Relaxed structures from a DFT study of these cases:
- an O vacancy near the interface of amorphous SiO2 on amorphous InGaZnO4 (model 2)
- an O vacancy with added 2 H near the interface of amorphous SiO2 on amorphous InGaZnO4 (model 2)

They can include metastable forms and reference structures, such as a clean host or a free molecule. Learned potentials proposed many of the starting structures, and made any amorphous part.

A periodic cell (Ga20In20O149Si35Zn20, charge -2), relaxed in r2SCAN:
244
Lattice="11 0 0 0 11 0 0 0 26.7144" pbc="T T T"
In 8.386 5.873 0.129
In 0.038 9.036 0.093
O 3.474 9.072 0.094
O 7.027 1.473 0.191
Zn 9.038 1.139 0.253
O 7.234 3.998 0.544
Zn 10.689 3.532 0.622
O 6.649 7 0.747
O 6.847 9.593 0.943
O 9.786 10.535 1.011
Ga 2.59 10.527 1.131
Zn 2.685 7.567 1.239
O 9.745 7.775 1.272
Zn 6.112 0.367 1.474
Zn 2.311 2.546 1.731
O 3.974 6.248 1.694
O 9.536 2.396 1.792
O 1.475 9.168 1.821
O 4.275 10.988 1.836
O 0.988 4.058 2.011
O 9.071 5.323 2.089
O 1.643 0.836 2.169
In 8.519 9.209 2.277
Zn 10.714 6.52 2.363
Zn 10.57 0.71 2.487
In 7.889 3.429 2.569
In 5.724 6.662 2.622
O 3.604 3.344 2.811
O 1.504 6.813 2.899
O 6.6 1.858 3.187
In 2.863 5.23 3.19
O 7.498 7.616 3.449
Ga 4.557 10.2 3.515
O 8.938 10.809 3.542
O 6.761 5.041 3.635
Ga 1.639 8.54 3.654
O 3.544 8.694 3.707
O 6.383 10.198 3.708
In 0.05 3.577 3.809
Zn 4.809 2.341 3.9
Ga 8.502 5.951 3.862
O 0.157 1.601 4.245
Zn 1.908 0.784 4.311
O 9.116 4.032 4.388
O 4.46 6.247 4.445
O 10.106 6.679 4.399
O 3.868 0.607 4.489
Ga 7.356 0.656 4.482
O 0.927 9.97 4.613
O 1.581 4.59 4.973
Zn 6.951 8.66 5.114
Zn 10.053 0.007 5.196
Ga 5.75 5.112 5.339
O 4.601 3.591 5.404
O 1.814 7.731 5.526
Ga 3.753 7.728 5.491
O 8.654 1.351 5.651
O 5.097 9.046 5.891
Ga 2.821 3.571 5.995
O 8.426 9.498 6.027
O 6.713 6.727 6.116
O 6.213 0.991 6.218
In 0.234 6.34 6.159
O 2.394 1.774 6.269
In 9.059 3.259 6.444
In 4.332 0.099 6.522
O 6.996 4.22 6.462
Ga 1.117 9.447 6.476
O 0.046 10.952 6.909
O 9.544 5.295 7.065
O 4.057 6.803 7.091
O 2.76 9.812 7.211
Zn 7.902 0.462 7.343
Zn 6.146 2.703 7.408
O 10.964 3.013 7.355
Ga 7.754 5.794 7.376
O 10.876 8.279 7.413
Ga 0.933 1.451 7.455
Zn 5.69 7.821 7.48
O 3.082 4.214 7.644
Ga 9.049 8.842 7.613
O 8.045 2.359 8.133
O 1.123 6.08 8.136
Ga 3.043 5.954 8.348
O 8.24 7.379 8.416
O 4.484 0.582 8.568
Zn 0.196 4.41 8.736
O 8.491 10.226 8.691
Zn 3.224 2.655 8.826
O 5.552 8.853 9.003
O 1.779 1.255 9.087
O 5.233 3.075 9.103
O 7.244 5.196 9.117
Ga 0.656 7.767 9.219
In 3.593 9.674 9.155
O 2.587 7.722 9.536
Ga 8.624 2.712 9.849
O 1.713 3.698 9.836
O 4.187 5.703 9.853
Ga 8.738 6.153 9.924
Ga 5.718 4.639 10.037
O 0.462 9.505 9.985
Zn 9.843 10.616 10.031
O 10.06 1.578 10.059
O 9.586 4.368 10.216
O 10.365 7.025 10.29
In 5.21 1.267 10.436
Ga 0.805 2.005 10.537
In 6.839 8.791 10.624
O 7.304 1.983 10.907
O 3.466 10.549 11.031
Ga 3.626 7.052 11.134
O 7.92 6.987 11.4
O 3.947 2.687 11.492
Ga 2.586 3.947 11.466
O 8.667 9.732 11.482
O 6.035 10.616 11.494
O 5.17 7.944 11.71
In 1.558 9.954 11.702
O 6.187 4.66 11.806
O 0.75 0.817 11.984
O 0.922 3.355 12.104
Zn 10.476 4.662 12.074
O 2.807 5.618 12.189
In 9.675 8.02 12.309
O 2.612 8.171 12.32
In 7.684 0.542 12.383
In 4.381 9.621 12.785
Zn 5.273 3.291 12.895
O 10.698 6.315 12.964
In 7.279 5.896 13.197
Zn 1.479 6.852 13.262
O 0.249 9.12 13.367
O 6.209 1.721 13.559
O 9.222 0.658 13.734
In 0.41 2.013 13.655
O 9.822 3.482 13.682
O 2.503 10.416 13.795
O 8.297 7.793 14.006
In 3.932 5.098 14.109
O 5.547 6.642 14.313
O 5.55 10.337 14.338
Si 1.194 9.835 14.5
O 1.966 2.83 14.726
Si 8.841 4.294 14.685
Si 5.63 0.858 14.829
O 2.451 6.468 15.037
O 0.275 0.086 15.111
Si 9.615 0.093 15.181
O 4.219 1.488 15.325
O 7.812 3.288 15.475
Si 8.27 8.257 15.541
O 1.5 8.837 15.739
O 8.957 9.718 15.653
Si 3.072 2.498 15.811
Si 5.442 7.356 15.76
O 4.133 8.313 15.824
O 9.735 4.936 15.93
O 6.67 1.028 16.102
Si 2.632 7.724 16.057
O 6.75 8.207 16.128
O 9.303 1.219 16.293
O 3.819 3.918 16.269
Si 7.902 2.008 16.465
O 9.076 7.338 16.605
O 5.153 6.141 16.84
O 2.4 1.926 17.153
Si 9.353 5.874 17.195
Si 4.621 4.731 17.415
O 2.519 7.433 17.653
O 7.98 2.524 18.004
O 5.847 3.877 17.987
O 8.087 5.226 17.99
O 10.508 6.05 18.315
O 0.427 0.761 18.376
Si 1.718 1.758 18.564
Si 7.353 3.902 18.56
O 3.609 4.894 18.651
O 1.25 3.161 19.23
Si 2.53 7.871 19.203
O 2.955 9.412 19.443
O 9.784 9.706 19.367
Si 10.726 0.02 19.623
O 2.807 1.051 19.552
Si 10.839 6.504 19.83
O 1.072 7.54 19.807
O 3.557 7.013 20.105
O 7.379 3.891 20.18
Si 3.776 5.422 20.167
O 9.815 1.099 20.432
Si 2.542 10.678 20.368
O 0.163 5.129 20.645
O 9.677 7.371 20.582
O 0.952 10.576 20.604
Si 1.245 3.914 20.666
Si 9.26 8.929 20.73
O 5.238 5.237 20.765
O 2.678 4.596 21.017
O 7.671 8.995 21.083
Si 6.48 4.452 21.407
O 0.977 2.761 21.773
O 3.265 10.763 21.792
Si 9.341 0.56 21.887
O 9.814 9.957 21.925
O 7.72 0.507 21.972
O 5.872 3.224 22.268
O 7.309 5.481 22.307
O 5.597 9.845 22.341
Si 7.187 9.985 22.303
O 10.004 1.504 23.01
Si 4.349 10.648 22.971
Si 0.445 2.24 23.202
O 9.614 5.024 23.416
O 8.786 7.428 23.41
O 4.909 1.081 23.46
Si 5.332 2.622 23.65
Si 8.245 5.896 23.56
O 7.805 9.742 23.785
O 1.374 1.205 24.047
O 3.972 3.36 24.196
O 0.464 3.494 24.199
O 3.726 9.857 24.226
O 0.966 6.002 24.285
Si 8.852 8.68 24.442
Si 10.78 4.91 24.508
O 6.496 2.829 24.767
O 3.275 7.317 24.813
O 10.298 9.173 24.875
O 7.55 5.653 24.964
Si 3.977 8.7 25.333
Si 2.088 6.369 25.399
O 5.584 8.501 25.452
Si 1.208 1.269 25.679
Si 3.483 3.514 25.734
O 8.134 8.205 25.838
O 2.772 4.951 25.924
O 10.223 4.931 26.048
O 10.785 1.847 26.19
O 2.387 2.363 26.246
O 1.539 10.82 26.292
Si 6.4 2.913 26.395
O 1.328 7.155 26.584
Si 6.707 8.376 26.592
O 4.786 3.166 26.667

A periodic cell (Ga20H2In20O149Si35Zn20), relaxed in r2SCAN:
246
Lattice="11 0 0 0 11 0 0 0 26.7144" pbc="T T T"
O 3.468 9.105 0.043
In 0.003 9.04 0.057
Zn 9.037 1.168 0.247
O 7.015 1.521 0.15
In 8.423 5.916 0.153
Zn 10.695 3.548 0.601
O 7.236 4.03 0.563
O 6.64 6.993 0.727
O 6.767 9.56 0.912
O 9.739 10.538 1.003
Zn 5.932 0.291 1.058
Ga 2.55 10.524 1.09
Zn 2.69 7.581 1.192
O 9.704 7.768 1.235
Zn 2.299 2.532 1.689
O 3.96 6.254 1.675
O 4.24 0.023 1.79
O 9.559 2.415 1.821
O 1.461 9.162 1.795
O 0.995 4.061 2
O 9.086 5.327 2.119
O 1.616 0.825 2.16
In 8.465 9.221 2.236
Zn 10.701 6.559 2.355
Zn 10.554 0.685 2.476
In 7.886 3.449 2.569
In 5.716 6.659 2.601
O 3.545 3.309 2.846
O 1.491 6.816 2.905
In 2.829 5.216 3.13
O 6.633 1.928 3.269
O 7.488 7.631 3.432
Ga 4.587 10.224 3.456
O 6.763 5.059 3.646
Ga 1.664 8.551 3.621
O 8.943 10.772 3.56
In 10.993 3.529 3.743
O 3.57 8.709 3.667
O 6.391 10.188 3.761
Zn 4.831 2.337 3.854
Ga 8.495 5.968 3.871
Zn 1.899 0.75 4.253
O 0.138 1.573 4.264
Ga 7.375 0.665 4.438
O 9.109 4.038 4.423
O 4.458 6.224 4.425
O 10.086 6.734 4.396
O 3.866 0.599 4.455
O 0.938 9.948 4.615
O 1.544 4.554 4.965
Zn 6.969 8.68 5.096
Zn 10.043 10.998 5.185
Ga 5.758 5.096 5.331
O 4.61 3.567 5.38
Ga 3.768 7.701 5.446
O 1.838 7.724 5.513
O 8.614 1.314 5.693
Ga 2.815 3.481 5.884
O 5.075 9.018 5.894
In 0.289 6.265 6.039
O 6.78 6.736 6.098
O 2.335 1.71 6.244
O 8.356 9.508 6.167
O 6.159 0.964 6.309
In 4.3 0.052 6.478
In 8.99 3.233 6.466
O 6.961 4.221 6.528
Ga 1.107 9.388 6.467
O 10.977 10.864 6.907
O 9.565 5.286 7.034
O 4.144 6.731 7.05
O 2.741 9.781 7.221
Zn 7.839 0.351 7.354
Ga 0.826 1.409 7.374
Zn 6.101 2.656 7.424
O 10.878 2.981 7.424
Ga 7.8 5.83 7.376
Zn 5.732 7.829 7.42
O 10.884 8.241 7.506
O 3.127 3.993 7.589
Ga 9.055 8.805 7.699
O 1.351 6.085 7.939
O 7.971 2.279 8.2
Ga 3.153 5.72 8.154
O 8.254 7.355 8.543
O 4.351 0.635 8.589
Zn 0.227 4.511 8.633
Zn 3.135 2.387 8.688
O 8.385 10.125 8.835
O 5.536 8.874 8.933
O 1.618 1.097 9.017
O 7.178 5.202 9.09
In 3.609 9.665 9.123
O 5.146 3.018 9.186
Ga 0.577 7.484 9.185
O 1.645 3.577 9.763
O 4.097 5.692 9.8
O 10.552 6.053 9.778
O 2.381 7.941 9.822
Ga 8.495 2.544 9.941
Ga 5.63 4.647 9.879
Ga 8.709 5.901 10.023
O 9.933 1.427 10.162
Zn 9.692 10.51 10.23
In 5.115 1.235 10.487
Ga 0.69 1.89 10.454
In 6.91 8.775 10.478
O 10.866 8.84 10.454
O 9.083 4.137 10.728
O 7.132 1.949 11.057
Ga 3.594 7.038 11.135
O 3.431 10.449 11.055
Ga 2.432 3.967 11.373
O 8.049 6.964 11.428
In 1.56 9.577 11.508
O 5.955 10.545 11.455
H 6.921 3.768 11.579
O 5.242 7.822 11.584
O 0.893 0.533 11.74
O 6.221 4.454 11.694
O 8.514 9.731 11.671
O 3.675 2.508 11.76
O 0.905 3.138 12.115
Zn 10.453 4.493 12.129
O 2.757 5.588 12.146
In 9.712 8.094 12.364
In 7.484 0.453 12.541
O 2.79 8.129 12.543
O 10.745 6.294 12.767
In 4.49 9.508 12.753
Zn 5.084 3.307 13.043
In 2.034 1.542 13.121
In 7.328 6.083 13.296
Zn 1.453 6.846 13.354
O 0.394 9.043 13.366
O 6.06 1.79 13.682
H 9.452 2.535 13.717
O 9.063 0.894 13.759
O 9.621 3.52 13.768
O 2.54 10.585 13.826
O 8.418 7.827 14.093
In 3.947 5.243 14.152
O 5.572 6.851 14.277
O 5.677 10.361 14.284
Si 1.212 9.904 14.492
O 2.457 2.897 14.564
Si 8.699 4.404 14.812
O 0.277 0.133 14.999
Si 5.667 0.832 14.959
Si 9.657 0.277 15.127
O 2.479 6.527 15.096
O 4.273 1.315 15.637
O 7.724 3.376 15.6
Si 8.347 8.399 15.604
O 8.995 9.873 15.581
O 1.582 8.935 15.726
Si 5.506 7.484 15.777
Si 3.26 2.545 15.901
O 9.682 5.106 15.918
O 4.176 8.402 15.859
Si 2.678 7.812 16.104
O 6.807 8.345 16.134
O 6.781 1.012 16.152
O 9.386 1.373 16.282
O 4.076 3.933 16.267
Si 7.952 2.06 16.549
O 9.118 7.496 16.707
O 5.272 6.211 16.793
O 2.27 2.193 17.093
Si 9.404 6.009 17.256
Si 4.759 4.821 17.445
O 2.549 7.532 17.685
O 8.043 2.576 18.079
O 5.956 3.993 18.085
O 8.194 5.296 18.073
O 0.419 0.854 18.334
O 10.615 6.15 18.31
Si 1.683 1.875 18.534
O 3.663 5.001 18.597
Si 7.46 3.972 18.655
O 1.216 3.248 19.245
Si 2.581 7.964 19.247
O 9.816 9.783 19.332
O 2.826 1.14 19.435
O 3.012 9.502 19.465
Si 10.739 0.107 19.596
Si 10.895 6.595 19.851
O 1.129 7.63 19.856
Si 3.816 5.487 20.14
O 3.621 7.083 20.105
O 7.476 3.946 20.266
Si 2.576 10.804 20.33
O 9.82 1.176 20.405
O 9.7 7.451 20.551
O 0.985 10.695 20.564
Si 1.258 3.997 20.68
O 0.187 5.221 20.672
O 5.28 5.258 20.712
Si 9.278 9.009 20.695
O 2.709 4.663 20.973
O 7.687 9.066 21.032
Si 6.488 4.489 21.436
O 1.009 2.844 21.789
O 3.294 10.946 21.755
O 7.725 0.568 21.945
Si 9.345 0.629 21.858
O 9.831 10.03 21.891
O 5.843 3.252 22.254
O 5.592 9.913 22.274
Si 7.184 10.045 22.254
O 7.246 5.534 22.373
Si 4.36 10.714 22.938
O 10.008 1.567 22.984
Si 0.45 2.289 23.193
O 9.575 5.03 23.429
O 8.789 7.456 23.406
O 4.949 1.103 23.519
Si 5.326 2.663 23.65
Si 8.228 5.935 23.589
O 7.786 9.776 23.739
O 1.369 1.239 24.035
O 3.951 3.38 24.188
O 0.455 3.52 24.22
O 3.719 9.872 24.157
O 0.927 6.033 24.266
Si 8.832 8.726 24.412
Si 10.755 4.932 24.506
O 6.49 2.928 24.759
O 3.235 7.338 24.772
O 10.274 9.233 24.853
O 7.558 5.713 25.009
Si 3.95 8.717 25.27
Si 2.056 6.391 25.37
O 5.554 8.482 25.4
Si 1.19 1.29 25.66
Si 3.463 3.543 25.721
O 8.115 8.268 25.817
O 2.739 4.974 25.908
O 10.225 4.956 26.058
O 10.771 1.863 26.193
O 2.378 2.376 26.248
O 1.504 10.834 26.27
Si 6.39 2.986 26.382
Si 6.673 8.345 26.539
O 1.311 7.18 26.567
O 4.77 3.207 26.664

A periodic cell (Ga20H2In20O149Si35Zn20), relaxed in r2SCAN:
246
Lattice="11 0 0 0 11 0 0 0 26.7144" pbc="T T T"
In 8.4 5.86 0.135
In 10.998 9.012 0.067
O 3.47 9.069 0.06
Zn 9.025 1.141 0.242
O 7.003 1.475 0.162
Zn 10.69 3.516 0.608
O 7.233 3.987 0.56
O 6.637 6.949 0.736
O 6.778 9.524 0.912
O 9.737 10.516 0.996
Zn 5.935 0.249 1.102
Ga 2.546 10.498 1.089
Zn 2.677 7.554 1.205
O 9.71 7.756 1.263
Zn 2.298 2.529 1.692
O 3.955 6.242 1.701
O 9.544 2.388 1.812
O 1.456 9.14 1.8
O 4.227 10.992 1.807
O 0.984 4.05 2.005
O 1.604 0.816 2.136
O 9.07 5.311 2.115
In 8.472 9.205 2.248
Zn 10.695 6.523 2.359
Zn 10.542 0.682 2.467
In 7.886 3.428 2.578
In 5.712 6.651 2.617
O 3.534 3.306 2.86
O 1.478 6.795 2.917
In 2.834 5.213 3.172
O 6.611 1.924 3.271
O 7.479 7.62 3.45
Ga 4.562 10.21 3.484
O 8.937 10.774 3.549
Ga 1.635 8.528 3.628
O 6.757 5.049 3.652
O 3.536 8.702 3.701
O 6.373 10.18 3.74
In 0.024 3.539 3.774
Zn 4.816 2.343 3.881
Ga 8.49 5.958 3.867
Zn 1.898 0.731 4.202
O 0.171 1.576 4.268
Ga 7.356 0.653 4.435
O 9.123 4.027 4.42
O 10.077 6.696 4.435
O 3.831 0.604 4.46
O 4.439 6.225 4.456
O 0.918 9.943 4.599
O 1.544 4.563 5.005
Zn 6.931 8.673 5.105
Zn 10.056 0.017 5.175
Ga 5.748 5.094 5.336
O 4.606 3.566 5.418
O 1.796 7.713 5.54
Ga 3.739 7.712 5.477
O 8.621 1.31 5.659
O 5.061 9.034 5.898
Ga 2.819 3.54 5.976
In 0.256 6.262 6.119
O 6.713 6.718 6.133
O 8.353 9.494 6.128
O 6.168 0.954 6.258
O 2.421 1.754 6.391
In 9.027 3.217 6.442
In 4.275 0.094 6.489
O 6.994 4.206 6.484
Ga 1.099 9.401 6.451
O 10.993 10.883 6.905
O 9.561 5.263 7.13
O 4.043 6.806 7.108
O 2.719 9.81 7.215
Zn 7.849 0.357 7.313
Zn 6.122 2.654 7.364
O 10.907 2.941 7.397
Ga 7.76 5.783 7.368
Ga 0.874 1.38 7.452
Zn 5.679 7.835 7.452
O 10.882 8.269 7.505
O 3.124 4.145 7.644
Ga 9.047 8.813 7.665
O 8.013 2.277 8.145
O 1.165 6.036 8.115
Ga 3.054 5.869 8.296
O 8.228 7.356 8.482
O 4.352 0.65 8.566
Zn 3.154 2.464 8.674
Zn 0.157 4.396 8.704
O 8.425 10.162 8.783
O 5.527 8.903 8.957
O 1.64 1.098 9.123
O 5.224 3.027 9.091
O 7.194 5.189 9.112
In 3.575 9.692 9.129
Ga 0.657 7.677 9.205
O 2.538 7.795 9.59
Ga 8.619 2.672 9.82
O 1.696 3.597 9.777
Ga 5.643 4.615 9.916
O 4.143 5.693 9.873
Ga 8.699 6.074 9.93
Zn 9.756 10.614 10.106
O 10 1.523 10.17
O 9.533 4.306 10.236
O 10.424 6.77 10.219
In 5.106 1.3 10.446
O 0.178 9.252 10.381
Ga 0.766 1.997 10.537
In 6.857 8.843 10.527
O 7.297 2.172 11.029
O 3.476 10.572 11.025
Ga 3.602 7.102 11.132
Ga 2.562 4.004 11.383
O 6.032 10.692 11.428
O 3.935 2.758 11.531
O 7.991 6.964 11.455
H 6.899 3.605 11.57
O 8.563 9.696 11.577
O 6.348 4.451 11.715
O 5.207 7.96 11.654
In 1.597 10.01 11.743
O 0.787 0.868 12.028
Zn 10.491 4.723 12.044
In 9.923 8.078 11.974
O 0.92 3.427 12.081
O 2.786 5.657 12.179
In 7.621 0.606 12.409
O 2.676 8.218 12.375
In 4.419 9.634 12.773
Zn 5.082 3.297 13.036
O 10.679 6.389 12.953
In 7.414 5.908 13.239
Zn 1.464 6.943 13.313
O 0.318 9.11 13.418
O 6.147 1.788 13.59
H 7.785 8.752 13.633
In 0.555 2.1 13.675
O 9.87 3.468 13.707
O 9.105 0.527 13.773
O 2.556 10.478 13.8
In 3.931 5.233 14.133
O 8.29 8.063 14.097
O 5.7 6.747 14.317
O 5.684 10.352 14.28
Si 1.248 9.892 14.516
O 2.171 2.904 14.634
Si 8.932 4.277 14.739
Si 5.674 0.86 14.861
O 0.306 0.166 15.06
O 2.48 6.551 15.053
Si 9.65 0.149 15.215
O 4.263 1.417 15.432
O 7.812 3.35 15.485
Si 8.318 8.389 15.749
Si 3.154 2.52 15.827
Si 5.516 7.41 15.79
O 4.2 8.357 15.81
O 1.576 8.937 15.781
O 9.068 9.796 15.883
O 9.831 4.901 15.968
O 6.76 1.03 16.086
Si 2.69 7.805 16.093
O 9.385 1.355 16.247
O 3.943 3.924 16.242
O 6.789 8.297 16.252
Si 7.947 2.058 16.472
O 9.128 7.275 16.534
O 5.213 6.164 16.812
O 2.327 2.026 17.1
Si 9.434 5.848 17.229
Si 4.686 4.758 17.42
O 2.59 7.493 17.672
O 8.016 2.539 18.013
O 5.909 3.923 18.011
O 8.166 5.224 18.019
O 0.422 0.781 18.345
O 10.585 6.104 18.315
Si 1.7 1.791 18.538
Si 7.407 3.912 18.604
O 3.632 4.929 18.611
O 1.234 3.183 19.222
Si 2.586 7.906 19.239
O 9.806 9.716 19.346
O 2.821 1.076 19.478
O 3.014 9.442 19.478
Si 10.736 0.039 19.607
O 1.124 7.571 19.826
Si 10.89 6.538 19.854
Si 3.802 5.424 20.148
O 3.608 7.019 20.111
O 7.432 3.883 20.213
O 9.817 1.112 20.411
Si 2.569 10.732 20.354
O 9.707 7.393 20.574
O 0.977 10.615 20.576
Si 1.258 3.927 20.664
O 0.188 5.154 20.653
O 5.269 5.204 20.713
Si 9.276 8.948 20.718
O 2.701 4.596 20.985
O 7.684 9.005 21.053
Si 6.485 4.433 21.416
O 0.993 2.776 21.77
O 3.28 10.87 21.781
Si 9.341 0.575 21.867
O 9.828 9.976 21.907
O 7.721 0.512 21.953
O 5.854 3.203 22.255
O 7.272 5.475 22.333
O 5.589 9.861 22.29
Si 7.18 9.99 22.27
O 10.001 1.52 22.989
Si 4.358 10.665 22.955
Si 0.445 2.244 23.189
O 9.582 4.992 23.42
O 8.779 7.41 23.401
O 4.943 1.063 23.514
Si 8.227 5.884 23.57
Si 5.328 2.619 23.651
O 7.783 9.726 23.756
O 1.364 1.199 24.035
O 3.955 3.344 24.188
O 0.461 3.485 24.203
O 3.722 9.837 24.183
O 0.927 5.998 24.274
Si 8.83 8.671 24.419
Si 10.756 4.893 24.502
O 6.488 2.874 24.765
O 3.233 7.302 24.787
O 10.272 9.175 24.857
O 7.543 5.655 24.983
Si 3.953 8.677 25.289
Si 2.054 6.355 25.382
O 5.556 8.439 25.413
Si 1.187 1.256 25.661
Si 3.462 3.506 25.72
O 8.117 8.197 25.822
O 2.741 4.938 25.913
O 10.215 4.914 26.052
O 10.769 1.835 26.19
O 2.375 2.343 26.245
O 1.502 10.798 26.266
Si 6.384 2.938 26.387
Si 6.677 8.303 26.549
O 1.306 7.141 26.579
O 4.766 3.169 26.667

A periodic cell (Ga20H2In20O149Si35Zn20), relaxed in r2SCAN:
246
Lattice="11 0 0 0 11 0 0 0 26.7144" pbc="T T T"
In 8.411 5.85 0.134
In 10.997 9.013 0.069
O 3.473 9.053 0.072
Zn 9.038 1.145 0.249
O 7.011 1.471 0.162
Zn 10.713 3.514 0.607
O 7.243 3.981 0.56
O 6.645 6.933 0.739
O 6.783 9.508 0.908
O 9.741 10.518 1
Zn 5.934 0.231 1.063
Ga 2.551 10.492 1.095
Zn 2.673 7.543 1.208
O 9.711 7.76 1.267
Zn 2.324 2.518 1.707
O 3.958 6.233 1.698
O 9.56 2.394 1.813
O 1.45 9.139 1.8
O 4.241 10.982 1.794
O 1.009 4.044 2.002
O 1.626 0.809 2.148
O 9.082 5.312 2.117
In 8.471 9.207 2.256
Zn 10.698 6.537 2.368
Zn 10.561 0.677 2.469
In 7.9 3.43 2.581
In 5.719 6.641 2.616
O 3.541 3.298 2.897
O 1.484 6.8 2.922
In 2.834 5.21 3.166
O 6.633 1.933 3.288
O 7.484 7.616 3.456
Ga 4.584 10.205 3.473
Ga 1.639 8.539 3.627
O 8.951 10.771 3.553
O 6.769 5.049 3.663
O 3.542 8.703 3.691
O 6.394 10.173 3.742
In 0.03 3.535 3.764
Zn 4.845 2.349 3.907
Ga 8.5 5.959 3.872
Zn 1.917 0.75 4.244
O 0.168 1.573 4.254
O 3.869 0.601 4.449
Ga 7.375 0.652 4.438
O 9.137 4.035 4.423
O 4.459 6.224 4.445
O 10.083 6.707 4.443
O 0.934 9.95 4.611
O 1.549 4.567 4.993
Zn 6.95 8.669 5.12
Zn 10.069 0.011 5.178
Ga 5.761 5.109 5.352
O 4.623 3.57 5.457
O 1.804 7.716 5.545
Ga 3.746 7.708 5.456
O 8.639 1.31 5.664
Ga 2.814 3.512 5.947
O 5.065 9.025 5.887
In 0.267 6.269 6.124
O 8.378 9.494 6.135
O 6.736 6.74 6.17
O 6.186 0.967 6.258
O 2.39 1.72 6.294
In 9.031 3.224 6.439
In 4.307 0.09 6.476
O 7.016 4.232 6.49
Ga 1.118 9.402 6.462
O 10.996 10.873 6.917
O 9.587 5.267 7.147
O 4.048 6.76 7.068
O 2.74 9.833 7.206
Zn 7.854 0.381 7.321
Ga 0.892 1.378 7.427
Zn 6.115 2.688 7.366
O 10.923 2.935 7.367
Ga 7.784 5.798 7.401
Zn 5.647 7.828 7.453
O 10.913 8.276 7.541
O 3.021 4.094 7.635
Ga 9.085 8.84 7.674
O 8.015 2.305 8.136
O 1.178 6.049 8.14
Ga 3.066 5.825 8.262
O 4.368 0.701 8.549
O 8.322 7.37 8.526
Zn 3.182 2.477 8.726
Zn 0.205 4.375 8.657
O 8.423 10.176 8.791
O 5.534 8.95 8.917
O 1.649 1.107 9.105
O 5.228 3.104 9.082
O 7.228 5.227 9.141
In 3.58 9.746 9.126
Ga 0.686 7.677 9.243
O 2.548 7.87 9.594
Ga 8.56 2.703 9.836
O 1.67 3.595 9.815
O 4.139 5.716 9.812
Ga 5.685 4.652 9.999
Ga 8.747 6.101 9.958
Zn 9.754 10.678 10.104
O 9.99 1.585 10.162
O 9.519 4.323 10.255
In 5.189 1.345 10.414
O 10.525 6.752 10.37
O 0.158 9.282 10.398
Ga 0.768 1.999 10.521
In 6.883 8.892 10.476
O 7.241 2.067 10.946
O 3.479 10.618 11.015
Ga 3.663 7.106 11.071
Ga 2.572 4.003 11.408
O 6.019 10.676 11.429
O 3.931 2.75 11.503
O 8.082 7.024 11.476
O 5.259 7.967 11.603
O 8.565 9.758 11.569
In 1.623 10.035 11.728
O 6.128 4.721 11.78
O 0.749 0.869 12.012
Zn 10.421 4.597 12.009
In 9.917 8.163 11.961
O 0.941 3.445 12.142
O 2.787 5.69 12.139
O 2.745 8.255 12.324
In 7.614 0.619 12.401
In 4.463 9.65 12.722
Zn 5.24 3.333 12.88
In 7.251 5.875 13.121
O 10.755 6.331 13.055
Zn 1.644 6.983 13.277
O 0.325 9.02 13.412
O 6.172 1.788 13.585
H 7.77 8.714 13.629
In 0.51 2.079 13.678
O 9.804 3.494 13.674
O 9.123 0.564 13.757
O 2.51 10.46 13.785
H 10.455 6.244 13.973
In 3.939 5.149 14.134
O 8.306 8.061 14.109
O 5.646 6.767 14.302
O 5.677 10.352 14.276
Si 1.221 9.861 14.514
O 2.089 2.87 14.691
Si 8.816 4.298 14.678
Si 5.666 0.865 14.844
O 0.268 0.118 15.056
O 2.454 6.536 15.06
Si 9.616 0.163 15.212
O 4.243 1.41 15.389
O 7.768 3.364 15.497
Si 3.126 2.481 15.835
Si 5.472 7.398 15.782
O 4.166 8.355 15.834
Si 8.275 8.41 15.754
O 1.544 8.915 15.785
O 9.759 5.005 15.853
O 8.98 9.839 15.882
O 6.74 1.035 16.085
Si 2.663 7.787 16.105
O 9.372 1.385 16.232
O 3.904 3.884 16.266
O 6.752 8.274 16.252
Si 7.923 2.065 16.473
O 9.129 7.342 16.565
O 5.172 6.138 16.791
O 2.351 1.94 17.122
Si 9.398 5.876 17.192
Si 4.652 4.739 17.421
O 2.557 7.467 17.681
O 8.001 2.547 18.012
O 5.885 3.919 18.015
O 8.134 5.228 17.963
O 10.56 6.066 18.284
O 0.412 0.741 18.355
Si 1.695 1.747 18.55
Si 7.387 3.925 18.59
O 3.61 4.92 18.62
O 1.226 3.151 19.208
Si 2.553 7.881 19.247
O 9.786 9.685 19.348
O 2.802 1.048 19.517
O 2.985 9.415 19.489
Si 10.72 0.003 19.616
Si 10.857 6.502 19.828
O 1.085 7.541 19.817
O 3.57 6.998 20.129
O 7.429 3.92 20.198
Si 3.775 5.404 20.159
O 9.802 1.079 20.415
Si 2.546 10.699 20.378
O 9.668 7.353 20.548
O 0.158 5.117 20.624
O 0.953 10.579 20.593
Si 1.235 3.895 20.651
O 5.241 5.191 20.73
Si 9.251 8.912 20.715
O 2.673 4.569 20.987
O 7.661 8.976 21.056
Si 6.479 4.439 21.415
O 0.966 2.745 21.757
O 3.256 10.831 21.804
Si 9.33 0.54 21.873
O 9.806 9.937 21.907
O 7.71 0.485 21.956
O 5.874 3.194 22.253
O 7.263 5.482 22.332
O 5.574 9.841 22.299
Si 7.166 9.965 22.275
O 9.996 1.481 22.996
Si 4.351 10.652 22.967
Si 0.435 2.219 23.186
O 9.579 4.98 23.412
O 8.79 7.4 23.4
O 4.94 1.059 23.5
Si 5.336 2.612 23.646
Si 8.227 5.878 23.569
O 7.77 9.705 23.761
O 1.367 1.188 24.035
O 3.966 3.342 24.184
O 0.453 3.47 24.188
O 3.729 9.84 24.211
O 0.926 5.984 24.27
Si 8.832 8.661 24.419
Si 10.755 4.879 24.493
O 6.494 2.862 24.764
O 3.227 7.298 24.786
O 10.269 9.177 24.859
O 7.547 5.645 24.983
Si 3.954 8.664 25.301
Si 2.05 6.346 25.38
O 5.556 8.416 25.419
Si 1.198 1.25 25.662
Si 3.47 3.502 25.717
O 8.122 8.178 25.821
O 2.742 4.93 25.908
O 10.218 4.901 26.044
O 10.782 1.832 26.192
O 2.388 2.335 26.242
O 1.51 10.792 26.27
Si 6.391 2.934 26.387
Si 6.682 8.284 26.55
O 1.302 7.131 26.578
O 4.773 3.17 26.666
